Q: What does DFT-LDA give for As-doped wurtzite AlN (2.08% anion substitution) (Al₄₈N₄₇As periodic cell, no epitaxial constraint, relaxed lattice) (remark: the same calculation in r2SCAN+rVV10 missed its lab check)?
A: The thickness-mode electromechanical coupling coefficient kt² is 8.0 %.

Q: What does r2SCAN+rVV10 give for magnesium- and hafnium-codoped wurtzite GaN, with 16.7% and 16.7% of cation sites occupied, respectively ((0001) film, in-plane biaxial strain 0%, a single quasi-random Ga₃₂Mg₈Hf₈N₄₈ configuration) (remark: not checked against measurements)?
A: The thickness-mode electromechanical coupling coefficient kt² is 9.1 %.

Q: What does r²SCAN give for wurtzite ZnO with Li on 16.7% of the cation sites and Ga on 16.7% of the cation sites (stress-free, one quasi-random Zn32Li8Ga8O48 cell) (remark: not checked against measurements)?
A: The thickness-mode electromechanical coupling coefficient kt² is 9.2 %.